Computed values

Compound & Symmetry & Case & Method & Remark & Formation energy [eV] \\
\hline
Cd$_3$ZnS$_3$Te & P1, no. 1 & neutral Zn vacancy (VZn) (next to 4 S), 32 atoms per supercell, pure elements as reference & HSE06 & doubtful: it includes the strain energy of another functional's geometry & 4.57 \\
La$_2$ScFeO$_6$ & P$\bar{1}$, no. 2 & neutral Li at an interstitial site (Li$_{i}$), 30 atoms per supercell, pure elements as reference & PBEsol & not the ground state & 1.34 \\
YFe6Ga6 & Immm & neutral Fe vacancy (site 2 of 2), 26-atom cell, from the pure elements & r2SCAN & doubtful & 1.87 \\
Y2MnZrS6 & R3 & neutral Zr-on-Y antisite (site 2 of 2), 30-atom cell, from the pure elements & PBEsol & - & 1.50 \\